At the LDA level, perovskite CaTiO3:La,N (1 La_Ca + 1 N_O per 8 f.u.) (lowest-energy config. found, stress = 0, SG P1, pseudocubic a ≤ b ≤ c) (remark: the same calculation in PBEsol on the r2SCAN+rVV10 structure missed its lab check) shows an optical permittivity along a of 6.38, an optical permittivity along b of 6.39 and an optical permittivity along c of 6.74.

At the harmonic transition-state theory on RPBE//rev-vdW-DF2 level, the decomposition of *Cl2 to 2 *Cl over IrSi(011) with Si termination (axis convention b < a < c) (remark: no saddle, as the path falls straight to the products; a reactant or product has no intact minimum) shows a log10 of the backward rate constant in s⁻¹ (300 °C, per site at unit coverages) of -15.6.

According to LAK on r2SCAN geometries, an In atom (bonded to 5 O and 1 H; to 6 O without the defect; 2.40 Å from the defect) at interstitial H (charge -1; as H on metal; nearest metals Ga at 1.7 Å, In at 2.0 Å, In at 2.4 Å, In at 3.2 Å and Ga at 3.4 Å) in a-InGaZnO4 at a low density of 4.75 g/cm³ (remark: such values missed their lab check, which had only other elements; a learned potential made the glass; usually not the lowest form at this charge) has a quadrupole coupling C_Q of ¹¹⁵In of 326 MHz.

At the HISS level, Co in an interstitial position (Co_i) in monoclinic hafnium oxide (spin state with total moment 1 μB for defect charge 0 and 0 μB for defect charge -1) (remark: a lower electronic state was found; such values missed their lab check) shows a vertical photoionization energy (electron release from charge -1) of 1.57 eV.